## hydroxylated (101) face of α-cristobalite SiO2 with 4.9 OH nm⁻² present as single silanols, band of the Si-O stretch of OH bonded to Si (mixed with the motion of the slab's own bonds; the higher in wavenumber of 2 such; one mode per cell) at the reacting site before the step O-HfCl3* + H2O2 → O-HfCl2(OOH)* + HCl (earlier: HfCl4 binds at O-H and loses Cl as HCl), in-plane cell area of 1.6 nm²
PBEsol results
remark: not checked against measurements; rough, from few k-points
per-cell infrared absorption intensity summed over x and y in the surface plane: 140 km/mol